DFT results

amorphous HfO2 surface with an OH density of 6.7 nm⁻², 1-octanethiol adsorbed, 2.39 nm² surface unit cell / transition-state theory on HSE06-D3(BJ)//r²SCAN+rVV10 (remark: not checked against measurements; one patch of a glass that a learned potential made) / activation energy of non-dissociative desorption at 250 °C (Arrhenius) 1.66 eV / log10 of the rate coefficient for molecular desorption in s⁻¹ at 150 °C -0.3 / log10 of the rate coefficient for molecular desorption in s⁻¹ at 250 °C 3.5 / log10 of the rate coefficient for molecular desorption in s⁻¹ at 350 °C 6.1 / log10 of the rate coefficient for molecular desorption in s⁻¹ at 450 °C 7.9
amorphous MoO3 with 4.1 OH per nm² (a model of molybdenum's native oxide), carrying the product of Ru(cymene)(chd) → Ru(cymene)* + chd, reaction Ru(cymene)* + H2 → RuH(cymene)* + H* (with that H on an atom that held the fragment), 1.46 nm² cell / optB88-vdW//r²SCAN+rVV10 (remark: not checked against measurements; one patch of a glass that a learned potential made; the precursor's own reaction is doubtful) / adsorbed-product state energy with respect to the isolated reactants -0.04 eV
amorphous Al2O3 surface with an OH density of 7.2 nm⁻², reaction [C6H5N]H* + InCp → [C6H5N]In* + CpH (InCp = (cyclopentadienyl)indium) at a full inhibitor layer of aniline (bound by aniline + OH* → C6H6N* + H2O; 4.5 per nm²), 10 Pa gas pressure, 1.11 nm² cell / transition-state theory on r²SCAN+rVV10 (remark: not checked against measurements; from a constrained structure, not a true saddle; one patch of a glass that a learned potential made; the slab has a lower form; with estimated vibrations) / log10 of the first-order pre-exponential factor for reaction of the adsorbed species in s⁻¹ at 250 °C 12.5 / log10 of the first-order rate constant for reaction of the adsorbed species, in s⁻¹, at 250 °C -22.4
Mo(110) (clean surface), reaction Hf(MeCp)2Me2 → Hf(MeCp)2Me* + Me* (Hf(MeCp)2Me2 = dimethylbis(methylcyclopentadienyl)hafnium), 1.12 nm² surface unit cell / optB88-vdW//r²SCAN+rVV10 (remark: r2SCAN+rVV10 missed its lab check on barriers; from a constrained structure, not a true saddle; the adsorbed molecule has a nearly broken bond) / barrier height measured from the adsorbed state 0.61 eV